DFT results

clean InAs(111)B-2×2, reaction GaCl3(g) → GaCl2* + Cl* (dissociative adsorption) at two atoms of one trimer (bare As and bare As), 1.92 nm² cell / transition-state theory on r2SCAN+rVV10 (remark: this method missed its lab check on barriers) / lg(r/s⁻¹) per free surface site, gas → TS, 1 Torr, 400 °C -1.6 / lg(r/s⁻¹) per free surface site, gas → TS, 1 Torr, 550 °C -0.9 / lg(r/s⁻¹) per free surface site, gas → TS, 1 Torr, 700 °C -0.4 / log10[k(400 °C)/s⁻¹], starting from the adsorbed state 2.5 / log10[k(550 °C)/s⁻¹], starting from the adsorbed state 4.4 / log10[k(700 °C)/s⁻¹], starting from the adsorbed state 5.7
bare amorphous HfO2 surface, etch step CH3F(g) → CH3 (on 1 O) + F (on 1 Hf), with the surface's O-Hf formed, and Hf-O parted (CH3F breaking its C-F bond), surface area of 1.19 nm² per cell / transition-state theory on rev-vdW-DF2//r2SCAN+rVV10 (remark: not checked against measurements; one patch of a glass that a learned potential made) / log10 of the pseudo-first-order rate constant in s⁻¹ per free site, from the gas at 1 Torr and 250 °C 0.0 / log10 of the pseudo-first-order rate constant in s⁻¹ per free site, from the gas at 1 Torr and 600 °C 0.9 / log10 of the kinetic constant in s⁻¹ for the adsorbed molecule passing over the barrier at 25 °C -4.2 / log10 of the kinetic constant in s⁻¹ for the adsorbed molecule passing over the barrier at 250 °C 2.8 / log10 of the kinetic constant in s⁻¹ for the adsorbed molecule passing over the barrier at 600 °C 6.6
α-cristobalite SiO2(101) with single silanols (one OH per surface Si) at 4.9 per nm², reaction O-Co(iPr-amd)* + H2 → O-CoH* + HiPr-amd (co-reactant's ligand exchange; following O-H* + Co(iPr-amd)2 → O-Co(iPr-amd)* + HiPr-amd; the grafted Co is bonded to one O and one OH of the surface; iPr-amd = N,N'-diisopropylacetamidinato), A = 1.63 nm² per surface cell / transition-state theory on rev-vdW-DF2//r2SCAN+rVV10 (remark: r2SCAN+rVV10 missed its lab check on barriers; the products lie above the transition state; the reference surface isn't in its lowest form; the reference surface relaxed to a lower form) / lg(r/s⁻¹) per free surface site, gas → TS, 1 Torr, 100 °C -2.7 / lg(r/s⁻¹) per free surface site, gas → TS, 1 Torr, 200 °C -1.4 / lg(r/s⁻¹) per free surface site, gas → TS, 1 Torr, 300 °C -0.5 / lg(r/s⁻¹) per free surface site, gas → TS, 1 Torr, 400 °C 0.1
Si(100)-(2×1), with one I on each dimer atom, etch step (*Si)2(*SiI)SiI + Br(g) → (*Si)2SiIBr + *SiI• (Br• breaking the Si-Si dimer bond), 1.18 nm² cell / transition-state theory on rev-vdW-DF2//r2SCAN+rVV10 (remark: r2SCAN+rVV10 missed its lab check on barriers; includes the strain of a crowded layer; semilocal DFT tends to lower or remove radicals' barriers; without the halogen atom's spin-orbit coupling) / log10 of the pseudo-first-order rate constant in s⁻¹ per free site, from the gas at 1 Torr and 250 °C 1.9 / log10 of the pseudo-first-order rate constant in s⁻¹ per free site, from the gas at 1 Torr and 600 °C 2.5
otherwise Cl-passivated Ge(001)-2×1 surface, reaction SiH3Cl(g) → SiH3* + Cl* (dissociative adsorption) at the two atoms of one dimer (bare Ge and bare Ge), A = 2.56 nm² per surface cell / transition-state theory on rev-vdW-DF2//r2SCAN+rVV10 (remark: r2SCAN+rVV10 missed its lab check on barriers) / lg(r/s⁻¹) per free surface site, gas → TS, 1 Torr, 300 °C 0.5 / lg(r/s⁻¹) per free surface site, gas → TS, 1 Torr, 400 °C 0.7 / lg(r/s⁻¹) per free surface site, gas → TS, 1 Torr, 500 °C 0.9 / log10[k(300 °C)/s⁻¹], starting from the adsorbed state 5.8 / log10[k(400 °C)/s⁻¹], starting from the adsorbed state 6.7 / log10[k(500 °C)/s⁻¹], starting from the adsorbed state 7.4
hydroxylated α-Al2O3(0001), with 15.3 bridging OH per nm², reaction O-ZrCl3* + H2O → O-ZrCl2(OH)* + HCl (co-reactant's ligand exchange; following O-H* + ZrCl4 → O-ZrCl3* + HCl; the grafted Zr is bonded to one O and two OH of the surface), in-plane supercell area of 1.37 nm² / transition-state theory on RPBE//r2SCAN+rVV10 (remark: r2SCAN+rVV10 missed its lab check on barriers; this method's largest rise lies between other states) / log_10 r for barrier crossing from the gas phase (r in s⁻¹ per unoccupied site, p = 1 Torr, T = 100 °C) -0.1 / log_10 r for barrier crossing from the gas phase (r in s⁻¹ per unoccupied site, p = 1 Torr, T = 200 °C) 0.6 / log_10 r for barrier crossing from the gas phase (r in s⁻¹ per unoccupied site, p = 1 Torr, T = 300 °C) 1.1 / log_10 r for barrier crossing from the gas phase (r in s⁻¹ per unoccupied site, p = 1 Torr, T = 400 °C) 1.5 / base-10 log of the elementary-step rate constant, in s⁻¹, from the adsorbed initial state at 100 °C 6.5 / base-10 log of the elementary-step rate constant, in s⁻¹, from the adsorbed initial state at 200 °C 8.0
otherwise H-covered 4H-SiC(000-1) with bilayer steps, reaction SiF4(g) → SiF3* + F* (dissociative adsorption; SiF3 goes to the Si atom and F to the C atom) at an atom of a step's edge and the lower terrace's nearest (bare Si and bare C), 2.62 nm² cell / transition-state theory on r2SCAN+rVV10 (remark: this method missed its lab check on barriers; a barrierless path may exist; a lower path may exist) / lg(r/s⁻¹) per free surface site, gas → TS, 1 Torr, 1100 °C 0.2 / lg(r/s⁻¹) per free surface site, gas → TS, 1 Torr, 1350 °C 0.7 / lg(r/s⁻¹) per free surface site, gas → TS, 1 Torr, 1600 °C 1.1
(100)-oriented Si0.5Ge0.5 with a 2×1 surface whose dimer atoms each carry one H, etch step (*Ge)(*Si)(*SiH)Ge(OH) + H2O(g) → (*Ge)(*Si)Ge(OH)2 + *SiH2 (H2O breaking the Ge-Si dimer bond), reactive Ge (initial bond lengths to O, Si, Si, Ge of 1.81, 2.40, 2.48, 2.45 Å), scission of the 2.48 Å bond, 1.22 nm² supercell / transition-state theory on rev-vdW-DF2//r2SCAN+rVV10 (remark: r2SCAN+rVV10 missed its lab check on barriers; one random arrangement of the alloy) / common logarithm of the rate in s⁻¹ per empty site for crossing the barrier from the gas at 1 Torr and 25 °C -12.7 / common logarithm of the rate in s⁻¹ per empty site for crossing the barrier from the gas at 1 Torr and 250 °C -6.3 / common logarithm of the rate in s⁻¹ per empty site for crossing the barrier from the gas at 1 Torr and 600 °C -2.7 / log base 10 of the per-second reaction rate constant of the adsorbed species at 25 °C -9.7 / log base 10 of the per-second reaction rate constant of the adsorbed species at 250 °C -0.5 / log base 10 of the per-second reaction rate constant of the adsorbed species at 600 °C 4.4
β-Si3N4(0001) (θ_F = 6.0 nm⁻², θ_NH = 6.0 nm⁻²), ligand transfer F* + AlCl(CH3)2 → CH3* + AlFCl(CH3), which hands CH3 to a top Si atom (originally bonded to 3 N and 1 F), surface area of 1.50 nm² per cell / transition-state theory on rev-vdW-DF2//r2SCAN+rVV10 (remark: r2SCAN+rVV10 missed its lab check on barriers; a higher saddle may lie on the way) / log10 of the pseudo-first-order rate constant in s⁻¹ per free site, from the gas at 1 Torr and 150 °C -13.9 / log10 of the pseudo-first-order rate constant in s⁻¹ per free site, from the gas at 1 Torr and 250 °C -11.5 / log10 of the pseudo-first-order rate constant in s⁻¹ per free site, from the gas at 1 Torr and 350 °C -9.8 / log10 of the kinetic constant in s⁻¹ for the adsorbed molecule passing over the barrier at 150 °C -9.5 / log10 of the kinetic constant in s⁻¹ for the adsorbed molecule passing over the barrier at 250 °C -5.6 / log10 of the kinetic constant in s⁻¹ for the adsorbed molecule passing over the barrier at 350 °C -2.9